Calculated properties

beta-Al2TiO5 in Cmcm, Ir substituting for Al, 1 in 12 | GW (G0W0 from r2SCAN) | computed largest gap near EF: 3.498 eV | computed HOMO-LUMO gap: 3.498 eV
CaRuCuSi₂(100) slab in #119, d_slab = 8.0 Å | r²SCAN | γ_surf: 1.54 J/m^2
GaAlTeSe in #156, neutral selenium vacancy (site 1 of 4), 48-site supercell, all Δμ = 0 relative to the elemental phases | HSE06+D3(BJ) (remark: doubtful: it includes the strain energy of another functional's geometry) | E_f: 3.71 eV
W2Rh3Co3 in P-6m2 | AM05 | D(E) averaged from about 0.4 eV below to about 0.4 eV above EF: 0.817 states/eV per atom | spin polarisation near the Fermi level: -5.03 % | largest single-site spin moment (m_max): 0.535 μ_B
Hf₂TaC₂N in #156 | r2SCAN+SOC | computed electronic band gap: 0.00 eV
Mo₃Ir in #223, cadmium on the molybdenum site, site fraction 1/24 | TM | D(E) averaged from about 0.4 eV below to about 0.4 eV above EF: 0.973 states/eV per atom
BeTe in #216 | HSE | computed largest gap near EF: 2.758 eV | computed HOMO-LUMO gap: 2.758 eV; vs observed: band gap = 2.8 eV (zinc blende, 300 K, indirect, optical reflection)
AuCu₂In in #119, neutral gold vacancy, cell size N_atoms = 36 | GGA-PBEsol | D(E) averaged from about 0.4 eV below to about 0.4 eV above EF: 0.305 states/eV per atom
KBiO₂(100) slab in #15, d_slab = 15.9 Å | mTASK | conduction band minimum below the vacuum level: 1.58 eV
Ni₃AgAl₂ in #123 | DFT-LDA | D(E) averaged from about 0.4 eV below to about 0.4 eV above EF: 0.456 states/eV per atom
wurtzite-stannite Cu₂HgSiS₄ | PET-MAD-S 1.6+D3(BJ) (machine-learned potential) | formation energy from the elements: -0.55 eV per atom
NiAs-type TiS, selenium on the sulfur site, 12.5% Se doping | MS-PBEl | D(E) averaged from about 0.4 eV below to about 0.4 eV above EF: 0.598 states/eV per atom
FeCoGaSi in F-43m, (110) surface, 3.9 Å film | r²SCAN | spin polarisation near the Fermi level: -48.93 % | largest single-site spin moment (m_max): 2.566 μ_B
Cs₂ZnSnTe₄ in #121 | GGA-PBEsol | elastic Debye temperature θD: 128.0 K
GaFe₃N₄ in #215 | MACE-MPA-0 (machine-learned potential) | VRH shear modulus G: 27.59 GPa | Hill Young's modulus EH: 72.03 GPa | frequency of the highest optical mode at Γ in the computed cell: 274.4 cm-1 | energy of mixing ΔE_mix (reference states: GaN and FeN, both in space group F4̄3m): 169.0 meV per atom | Poisson's ratio (Hill): 0.305 | polycrystalline P-wave velocity: 4.105 km/s
TiNbMo₂ in #216, neutral antisite titanium on the molybdenum sublattice (next to 4 Mo and 4 Ti), cell size N_atoms = 32 | MS-B86bl | D(E) averaged from about 0.4 eV below to about 0.4 eV above EF: 1.166 states/eV per atom
Hf₃TaRu₄ in #123, zirconium on the hafnium site (site 2 of 2), site fraction 1/12 | HSE | substitution energy: 0.26 eV
Cd₂Zn₃S₃Se₂ in #44 | GGA-PBEsol (remark: without LO-TO splitting) | top zone-centre optical mode: 305 cm-1
TaW in P4/nmm, Sc substituting for Ta, 1 in 16 | r²SCAN | substitution energy: 1.29 eV
CdZn2S2Se in R3m, neutral Zn vacancy (next to 4 S), 24-atom cell | r²SCAN | mean outward relaxation of the nearest neighbours around the defect: 0.013 angstrom | maximum displacement of a host atom from its unrelaxed position: 0.102 angstrom
Sb₂Te₃, two-dimensional (2D) nanosheet | optB86b-vdW | conduction band minimum below the vacuum level: 4.38 eV
Mg₄Sc₃Ag in #123 | SevenNet-l3i5 (machine-learned potential) | bulk modulus B0: 52 GPa
FeNi₇ in #187, silver on the nickel site (site 1 of 4), 14.3% Ag doping | r²SCAN | D(E) averaged from about 0.4 eV below to about 0.4 eV above EF: 1.083 states/eV per atom | spin polarisation near the Fermi level: -73.18 % | total magnetic moment per cell: 7.036 μ_B | largest single-site spin moment (m_max): 2.886 μ_B
TiSn₃S₆Te₂ in #156, phosphorus on the sulfur site (site 3 of 6), site fraction 1/24 | DFT-LDA (remark: doubtful: it includes the strain energy of another functional's geometry) | substitution energy: 1.50 eV